First-principles data

According to HSE, AgGaTe2 (silver gallium telluride) in I-42d, no. 122 has a calculated band gap of 1.19 eV. Experiment gives it a band gap of 1.32 eV (chalcopyrite, 300 K).
According to r²SCAN, Hf6CN2 in P-31m, no. 162 has a shear modulus μ of 73 GPa and a Young's modulus E of 193 GPa.
At the HSE level, LiBa4Mo2N7 (lithium barium molybdenum nitride) in P2/c, no. 13 shows a calculated band gap of 2.84 eV.
At the GGA-PBEsol level, a (0001)-oriented surface of NiCu2 intermetallic in P-3m1, no. 164 (spin polarization neglected) shows an E_surf of 1.75 J m⁻².